[r2SCAN with HSE06 band edges] InAlP2 in P-4m2, Ba on In's site, with the pure elements as reservoirs (remark: not converged with the cell's size; not checked against measurements): formation energy for EF in the middle of the band gap = 1.11 eV, defect charge state q (EF at midgap) = -1 e